SnSi3O8 in Cmmm, -1.2% uniaxial strain along [100] by DFT-PBEsol → εs 13.8
DyPtBi in F-43m, -2.25% biaxial strain in the (001) plane, other dimensions held by DFT-PBE → mean biaxial stress (tension positive) -4.743 GPa